Within r2SCAN meta-GGA, ZnGa2O4 [Imma] is found to have a me* of 0.26 m0. hexagonal manganese(II) telluride was studied in r2SCAN+rVV10, where its me* equals 0.80 m0. Within r2SCAN meta-GGA, BeGeN₂ [P4̄m2, No. 115] is found to have a me* of 0.40 m0. CsHg2AsI2 [P-4m2] was studied in r2SCAN+rVV10, where its me* equals 0.13 m0. NbSCl [R3m, No. 160] was studied in r2SCAN+D4, where its me* equals 1.00 m0. Within r2SCAN meta-GGA, Lu₂O₂ICl [P4mm, No. 99] is found to have a me* of 0.51 m0. defect chalcopyrite HgAl₂S₄ was studied in r2SCAN+rVV10, where its me* equals 0.29 m0. CaLuON [P4/mmm, No. 123] was studied in r2SCAN meta-GGA, where its me* equals 0.26 m0. Within r2SCAN meta-GGA, KAgSe [P4/nmm] is found to have a me* of 0.20 m0. Within r2SCAN meta-GGA, CaZn₄Se₄S [Imm2, No. 44] is found to have a me* of 0.19 m0. In₂GeSiO₆ [C2, No. 5] was studied in r2SCAN meta-GGA, where its me* equals 3.25 m0. tungsten telluride (WTe₂) [P6̄m2, No. 187] was studied in r2SCAN meta-GGA, where its me* equals 0.55 m0.